{"formula": "Na4CeDy3S8", "sg": "R-3m", "xc": "r2SCAN meta-GGA", "energy above the ground-state hull [meV atom⁻¹]": 6, "density [g/cm³]": 4.38, "total magnetic moment without the Dy 4f contribution [μB per formula unit]": 1}
{"formula": "RuAgO4", "sg": "I4_1/a, No. 88", "xc": "r2SCAN meta-GGA", "elastic tensor component C16 [GPa]": -1.2}
{"formula": "KInS2O8", "sg": "C2/m, No. 12", "xc": "r2SCAN meta-GGA", "volume per atom [Å³/atom]": 14.6}
{"formula": "IrCo3La2P4", "sg": "P-4m2, No. 115", "xc": "r²SCAN with spin–orbit coupling", "MAE per unit volume [MJ/m³]": 1.23, "MCA energy [meV per magnetic atom]": 1.2}
{"formula": "14H-SiC", "sg": "P3m1, No. 156", "xc": "r²SCAN with spin–orbit coupling", "SOC-corrected r2SCAN band gap [eV]": 2.17, "expt.": "SiC (phase not stated): band gap = 2.86 eV (298 K, one of two polymorphs)"}
{"formula": "InSrBa3", "sg": "C2/m, No. 12", "xc": "r2SCAN meta-GGA", "absolute value of the nuclear quadrupole coupling constant of indium [MHz]": 81.9, "highest-frequency In NQR line [MHz]": 13.4}
{"formula": "Mg2ZnAl3", "sg": "R-3m", "xc": "r2SCAN meta-GGA", "V_zz at the Mg nucleus [×10²¹ V/m²]": -0.37, "electric field gradient asymmetry η at the magnesium nucleus": 0.00, "absolute value of the nuclear quadrupole coupling constant of magnesium [MHz]": 1.79, "highest-frequency Mg NQR line [MHz]": 0.538, "V_zz at the Zn nucleus [×10²¹ V/m²]": -1.98, "electric field gradient asymmetry η at the zinc nucleus": 0.00}
{"formula": "MnNbS4", "sg": "C2/m", "xc": "r²SCAN+rVV10", "400–700 nm absorption cross section per volume of a sphere in water in the small-particle limit [μm²/μm³]": 16, "700–1350 nm absorption cross section per volume of a sphere in water in the small-particle limit [μm²/μm³]": 6.4}